Calculated properties

We ran GGA-PBEsol on the point defect F_As in ZB InAs (relaxed off-site F configuration, +2 charge state) (remark: the host's gap nearly or wholly closes in this functional; rough, as a distortion around the defect is nearly unstable) and found that its F–In bond-stretching force constant k (2 closest In among the neighbours of F and of its original site) is 3.0 eV/Å² and its stretching constant k(F–In) for the 3rd–4th nearest In among atoms neighboring F or its starting site is -0.3 eV/Å².